Simulation summary

Compound & Symmetry & System & Functional & Calculated gap between filled and empty levels [eV] \\
\hline
Ga$_6$P$_4$AsSb & P3m1, trigonal & neutral vacancy on the P sublattice (site 4 of 4), periodic cell with 36 atoms & DFT (PBEsol) & 0.000 \\